Simulation summary

r2SCAN meta-GGA run on amorphous In-Ga-Zn-O (In:Ga:Zn = 3:2:1), O atom (bonded to 2 In and 1 Zn; to 1 In, 1 Ga and 1 Zn without the defect; 2.72 Å from the defect) at an O vacancy holding two H (charge 0; as two H on metals; the missing O was bonded to 2 In and 2 Ga; nearest metals Ga at 1.6 Å, Ga at 1.9 Å, In at 2.9 Å, In at 3.4 Å and In at 3.5 Å) (remark: such values missed their lab check; a learned potential made the glass; includes a lasting rearrangement of the glass) finished: quadrupole coupling C_Q of ¹⁷O = -4.67 MHz, field-gradient asymmetry η = 0.77